{"formula": "TlSCN", "sg": "R3m", "xc": "r2SCAN", "formation energy from the elements [eV/atom]": 0.05, "experimental value": "TlSCN (Pbcm): formation enthalpy = 6.8 kcal/mol (single crystal, 298 K)"}
{"formula": "Rb2Ga12Se13", "sg": "Amm2", "xc": "r2SCAN+rVV10", "formation energy from the elements [eV/atom]": -0.70}
{"formula": "Cu2MnSi", "sg": "I4/mmm", "xc": "r2SCAN", "formation energy from the elements [eV/atom]": -0.08}
{"formula": "InNbF6", "sg": "R-3", "xc": "r2SCAN+rVV10", "formation energy from the elements [eV/atom]": -3.00}
{"formula": "LiAg2CoF6", "sg": "I4/m", "case": "without spin polarization", "xc": "r2SCAN+U", "formation energy from the elements [eV/atom]": -1.99}
{"formula": "K3BAs2", "sg": "C2/c", "xc": "r2SCAN+rVV10", "formation energy from the elements [eV/atom]": -0.44}
{"formula": "Ca7Zn4Ga4", "sg": "P-43m", "xc": "r2SCAN+rVV10", "formation energy from the elements [eV/atom]": -0.34}
{"formula": "CaTi2O4-type MgCr2O4", "xc": "r2SCAN+U", "formation energy from the elements [eV/atom]": -2.52, "experimental value": "MgCr2O4 (spinel, Fd-3m): formation enthalpy = -1777.8 kJ/mol (298 K)"}
{"formula": "Rb2(IO3)(NO3)", "sg": "Cm", "xc": "r2SCAN+rVV10", "formation energy from the elements [eV/atom]": -1.07}
{"formula": "La2HgS2Br4", "sg": "C2/m", "xc": "r2SCAN", "formation energy from the elements [eV/atom]": -1.89}
{"formula": "Ca2ZnWN4", "sg": "I-4", "xc": "r2SCAN", "formation energy from the elements [eV/atom]": -0.94}
{"formula": "TlSbF4", "sg": "P21/m", "xc": "HSE06", "formation energy from the elements [eV/atom]": -2.21}
{"formula": "CdPt3O6", "sg": "Cmmm", "xc": "r2SCAN", "formation energy from the elements [eV/atom]": -0.84}
{"formula": "beta-LaSc3(BO3)4", "sg": "R32", "xc": "r2SCAN", "formation energy from the elements [eV/atom]": -3.30}
{"formula": "tetragonal LiYO2", "sg": "I41/amd", "xc": "r2SCAN", "formation energy from the elements [eV/atom]": -3.14}
{"formula": "CaBi2Te4", "sg": "R-3m", "xc": "optB86b-vdW", "formation energy from the elements [eV/atom]": -0.62}